Within r2SCAN, hexagonal NaTh<sub>2</sub>S<sub>3</sub>(0001) surface (space group P6<sub>3</sub>/mmc) is found to have a surface energy of 0.47 J m-2.
Within r2SCAN+U, cubic cobalt(II,III) oxide(311) surface (space group Fd-3m) (remark: may be polar) is found to have a surface energy of 2.45 J m-2.
Within r2SCAN+rVV10, tetragonal MgAl<sub>2</sub>Te<sub>4</sub>(101) surface (space group I-4) (remark: may be polar) is found to have a surface energy of 0.52 J m-2.
orthorhombic Co<sub>5</sub>Ge(203) surface (space group Cmme) was studied in r2SCAN, where its surface energy equals 1.90 J m-2.
Within r2SCAN, tetragonal Ba<sub>2</sub>LaBO<sub>5</sub>(211) surface (space group I4/mcm) (remark: perhaps lowered by a distortion) is found to have a surface energy of 0.41 J m-2.
Within r2SCAN+U+rVV10, the (201) surface of Mn2Ti2F15 (space group P21) is found to have a surface energy of 0.20 J m-2.
orthorhombic LaAlBr<sub>6</sub>(100) surface (space group Pnna) was studied in r2SCAN, where its surface energy equals 0.08 J m-2.
cubic strontium pyrotantalate(100) surface (space group Fd-3m) was studied in r2SCAN, where its surface energy equals 1.51 J m-2.
monoclinic YMgAlGeO<sub>6</sub>(11-1) surface (space group P2<sub>1</sub>/c) was studied in r2SCAN, where its surface energy equals 1.18 J m-2.
triclinic Ag<sub>15</sub>Ge<sub>2</sub>P<sub>15</sub>N<sub>32</sub>(001) surface (space group P1) was studied in r2SCAN (remark: may be polar), where its surface energy equals 1.43 J m-2.
The (010) surface of Y2PtSi6 (space group Cmce) was studied in r2SCAN, where its surface energy equals 1.47 J m-2.
Within r2SCAN, tetragonal CsTaN<sub>2</sub>(112) surface (space group I-42d) (remark: may be polar) is found to have a surface energy of 1.57 J m-2.
tetragonal Au<sub>2</sub>SiO<sub>3</sub>(100) surface (space group P4<sub>1</sub>) was studied in r2SCAN (remark: may be polar), where its surface energy equals 0.88 J m-2.
The (201) surface of FeCoSi2 (space group P21) was studied in r2SCAN, where its surface energy equals 2.37 J m-2.
trigonal K<sub>3</sub>Na<sub>3</sub>Bi<sub>7</sub>Te<sub>14</sub>(01-19) surface (space group P3m1) was studied in r2SCAN+rVV10, where its surface energy equals 0.32 J m-2.
orthorhombic Li<sub>4</sub>Sr<sub>4</sub>Sb<sub>3</sub>As(100) surface (space group Pmn2<sub>1</sub>) was studied in r2SCAN+rVV10, where its surface energy equals 0.77 J m-2.
Within r2SCAN, orthorhombic gadolinium nickelate(010) surface is found to have a surface energy of 1.47 J m-2.
Within r2SCAN, the (21-30) surface of Hf2V3Re (space group P63/mmc) is found to have a surface energy of 2.68 J m-2.
orthorhombic Ca<sub>3</sub>Mo<sub>2</sub>O<sub>9</sub>(100) surface (space group Pnma) was studied in r2SCAN, where its surface energy equals 0.48 J m-2.
Within r2SCAN, hexagonal TiBeSi(11-24) surface (space group P6<sub>3</sub>/mmc) is found to have a surface energy of 2.09 J m-2.
Within r2SCAN, cubic Ba<sub>2</sub>Sb<sub>7</sub>I(210) surface (space group P2<sub>1</sub>3) is found to have a surface energy of 0.23 J m-2.
triclinic K<sub>12</sub>Zn<sub>5</sub>GeS<sub>12</sub>(10-1) surface (space group P1) was studied in r2SCAN, where its surface energy equals 0.22 J m-2.
tetragonal Na<sub>3</sub>Ba<sub>4</sub>AgTe<sub>4</sub>F<sub>4</sub>(100) surface (space group P-42m) was studied in r2SCAN+rVV10, where its surface energy equals 0.68 J m-2.
orthorhombic RbKTa<sub>2</sub>Te<sub>2</sub>O<sub>12</sub>(112) surface (space group C222<sub>1</sub>) was studied in r2SCAN (remark: perhaps lowered by a distortion), where its surface energy equals 1.17 J m-2.